PdPtSbCd (space group P3m1) by PET-MAD-S 1.6 (machine-learned potential) -> formation energy per atom -0.39 eV per atom
WSSe (space group R3m) by LDA -> formation energy per atom -0.80 eV per atom
Ti2BSn (space group P63/mmc) by PBE (remark: doubtful: it includes the strain energy of another functional's geometry) -> formation energy per atom -0.51 eV per atom
ZrPI (space group P3m1) by r2SCAN+rVV10 -> formation energy per atom -1.10 eV per atom
PbO (space group P6_3/mmc) by MACE-MPA-0 (machine-learned potential) -> formation energy per atom -1.02 eV per atom [experiment: PbO (P4/nmm): formation enthalpy -219.2 kJ/mol (red form)]
YNbO4 (space group Cmmm) by vdW-DF-C09 (remark: doubtful: it includes the strain energy of another functional's geometry) -> formation energy per atom -3.26 eV per atom
Mg2Cd2SSeTe2 (space group Pmm2) by PBE -> formation energy per atom -0.79 eV per atom
Ge3N4 (space group P31c) by PBE -> formation energy per atom 0.00 eV per atom [experiment: Ge3N4 (phase not stated): formation enthalpy -15.7 kcal/mol, or -0.0973 eV/atom (298 K)]
Cd3HgSTe3 (space group Pm) by RPBE -> formation energy per atom -0.43 eV per atom
Sr2NbAuO6 (space group Fm-3m) by PBE -> formation energy per atom -2.05 eV per atom
MnCoNi2 (space group Pmmm) by PBEsol -> formation energy per atom 0.00 eV per atom
TiTaC2 (space group P4/mmm) by PBEsol -> formation energy per atom -0.86 eV per atom
Ti3NbSi8 (space group Cm) by r²SCAN -> formation energy per atom -0.52 eV per atom
Mg2CdZnTe4 (space group P3m1), P3m1-ordered, unlike-pair fraction 30% by PBEsol -> formation energy per atom -0.59 eV per atom
Mo6TiPt (space group Pm-3) by r²SCAN (remark: doubtful: it includes the strain energy of another functional's geometry) -> formation energy per atom -0.10 eV per atom
TaC (space group P6_3/mmc) by LDA -> formation energy per atom -0.44 eV per atom [experiment: TaC (cubic, Fm-3m): formation enthalpy -142.7 kJ/mol (298 K)]
Zn2GeTe3 (space group P3m1) by rev-vdW-DF2 -> formation energy per atom -0.19 eV per atom
Sn6Pb2SSe5Te2 (space group Pm) by r²SCAN -> formation energy per atom -0.45 eV per atom
Mg2Hg4Se3Te3 (space group P3m1) by PBEsol -> formation energy per atom -0.45 eV per atom
KScZr2O6 (space group Amm2) by SevenNet-l3i5 (machine-learned potential) -> formation energy per atom -2.98 eV per atom
Pb4HgSnTe6 (space group P-3m1) by SevenNet-l3i5 (machine-learned potential) -> formation energy per atom -0.33 eV per atom
Tl2LiSbI6 (space group Fm-3m) by LDA -> formation energy per atom -0.99 eV per atom
GaB2Sb2P (space group Amm2) by MACE-MPA-0 (machine-learned potential) (remark: doubtful: it includes the strain energy of another functional's geometry) -> formation energy per atom 0.42 eV per atom
Cu4SnN4 (space group P-43m) by PBE+D3(BJ) (remark: doubtful: it includes the strain energy of another functional's geometry) -> formation energy per atom 0.79 eV per atom
Lu2InGaSe6 (space group P-3m1) by optB88-vdW (remark: doubtful: the cell isn't fully relaxed) -> formation energy per atom -0.93 eV per atom
LiSrMn2F8 (space group I422) by PBE+U -> formation energy per atom -3.17 eV per atom
Zr3Nb2Cr3N8 (space group Pm) by MACE-MPA-0 (machine-learned potential) -> formation energy per atom -1.01 eV per atom
MgCdIn4O8 (space group F-43m) by r2SCAN+rVV10 (remark: doubtful: it includes the strain energy of another functional's geometry) -> formation energy per atom -1.98 eV per atom
MoRu (space group P-6m2) by vdW-DF-cx -> formation energy per atom 0.06 eV per atom
K2VCS (space group P-6m2) by BLYP -> formation energy per atom -0.09 eV per atom
Cd2AsCl (space group P3m1) by PBE -> formation energy per atom -0.40 eV per atom
gupeiite (Fe3Si) by vdW-DF2 (remark: doubtful: it includes the strain energy of another functional's geometry) -> formation energy per atom 0.00 eV per atom [experiment: formation enthalpy -94.1 kJ/mol, or -0.244 eV/atom (298 K)]